Compound & Symmetry & System & experiment & Method & Remark & net spin moment [Bohr magnetons per atom] \\
\hline
LaNiO2 & P4/mmm & -3% biaxial strain in the (100) plane & - & r2SCAN meta-GGA & - & 0.23 \\
VPd3 & No. 221 & biaxially strained by +1.6% in the (111) plane & - & optB88-vdW & not the ground state & 0.32 \\
NiSc2SiO6 & R-3 & - & - & HSE06 hybrid DFT & - & 0.20 \\
NiPt4 & No. 12 & - & - & GGA-PBEsol & - & 0.29 \\
Mg4MnSe2Te3 & No. 44 & - & - & HSEsol & not the ground state & 0.50 \\
VO2(R) & - & +2% [110] uniaxial strain, lateral dimensions fixed & - & GGA-PBEsol & - & 0.33 \\
RuOF & No. 156 & - & - & HSE06 hybrid DFT & - & 0.33 \\
D022-Mn3Ga & No. 139 & -2% strain applied along the [001] axis & unstrained Mn3Ga (D0_22, I4/mmm): saturation moment per atom = 0.1 μB & WC & - & 0.43 \\
SmIr2Si2 & I4/mmm & - & - & PBEsol+SOC & - & 1.12 \\
NbCoGa2 & No. 123 & -1% strain applied along the [100] axis & - & SCAN+rVV10 & - & 0.18 \\
BaVO2 & No. 166 & - & - & GGA-PBEsol & not the ground state & 0.56 \\
Co2NiAl & No. 123 & - & - & HSE06 hybrid DFT & - & 0.87 \\
MnCo2Ga3 & P4/mmm & -3.6% biaxial strain in the (110) plane & - & GGA-PBEsol & - & 0.36 \\
VPt3 & No. 221 & +1% strain applied along the [111] axis & unstrained VPt3 (Cu3Au type, Pm-3m): saturation moment per atom = 0.0253 μB (atomically ordered) & MN15-L & doubtful & 0.36 \\
La2Cr2O3Te2 & No. 139 & - & - & GGA-PBEsol & not the ground state & 0.68 \\
Na2FeO2 & No. 164 & - & - & PBEsol+SOC & not the ground state & 0.93 \\
Ca2MnO3 & No. 71 & - & - & HSE06 hybrid DFT & - & 0.00 \\
Eu2CdBi2 & Cmc21 & - & - & PBEsol+SOC & - & 2.78 \\
TiWS2Te2 & No. 187 & -1% strain applied along the [11-20] axis & - & r2SCAN meta-GGA & doubtful: the cells may be in different spin or electronic states, so their differences needn't come from the stated change & 0.00 \\
Ni7Cu & Fm-3m & on the lattice of Pd7Cu & - & HSE06 hybrid DFT & - & 0.73 \\
Ni4LiCu & No. 10 & - & - & HISS & - & 0.51 \\
Zr2FeIn & No. 123 & - & - & PBEsol+SOC & - & 0.16 \\
Fe9SnSi2 & Immm & - & - & MVS & - & 1.78 \\
EuAgBi & P63mc & - & - & r2SCAN meta-GGA & - & 2.33 \\
TiTe3 & No. 123 & - & - & GGA-PBEsol & - & 0.48 \\
MnWV4 & No. 119 & - & - & HSE06 hybrid DFT & - & 0.28 \\
IrCoNi2Si2 & No. 99 & same cell size and shape as IrPdNi2Si2 & - & DFT-LDA & - & 0.12 \\
MnCuPtAu & No. 47 & same cell size and shape as MnIrPtAu & - & AM05 & - & 0.00 \\
Ni2Cu3 & No. 166 & - & - & GGA-PBEsol & - & 0.06 \\
TaRe3S4Se4 & No. 156 & - & - & r2SCAN+D3(BJ) & - & 0.11 \\
CrAu2 & No. 69 & - & - & MS-B86bl & - & 0.00 \\
CrGaNbVO8 & No. 8 & - & - & PBEsol+U & - & 0.25 \\